CoIrPdNi5Si8 in Pm
functional: DFT (LDA)
remark: doubtful: it includes the strain energy of another functional's geometry
formation energy: -0.61 eV per atom

TaWO4(1 0 0) slab in Cmmm, 14.0 Å film
functional: DFT-PBEsol
surface energy: 1.47 J/m²

NiSi in Pmmn
functional: DFT (r2SCAN)
density of states within about 0.2 eV of the Fermi level: 0.258 states/eV per atom
mean Fermi velocity: 6.063 10⁵ m/s

CoPtNi in P4/nmm
functional: DFT-PBEsol
lattice constant a: 2.628 Å
lattice constant c: 10.50 Å

NiAl in R-3m, under +1.6% of biaxial strain in the (0001) plane ({111} on the underlying cubic axes)
functional: DFT (LDA)
density of states within about 0.4 eV of the Fermi level: 0.490 states/eV per atom

AlInB2O6 in R-3
functional: DFT-PBEsol
static dielectric constant: 9.2

Ni2AuIn2 in P3m1, (11-20) surface, 8.6 Å film
functional: DFT-PBEsol
work function: 4.52 eV

TaWMo2Si8(0 1 0) slab in Cmm2, 11.8 Å film
functional: r²SCAN+rVV10
density of states within about 0.2 eV of the Fermi level: 0.336 states/eV per atom

Td-WTe2, nanosheet, 2 layers
functional: PBE+D3(BJ)
cleavage energy: 0.58 J/m²

SnOS in P213, neutral S vacancy, 24-atom cell, from the pure elements
functional: DFT-PBEsol
formation energy: 1.15 eV

TaMoCN in P-6m2
functional: DFT-PBE
remark: doubtful: it includes the strain energy of another functional's geometry
formation energy: -0.44 eV per atom

Ru, (10-10) film, about 9 Å thick
functional: DFT-PBE
density of states within about 0.2 eV of the Fermi level: 1.305 states/eV per atom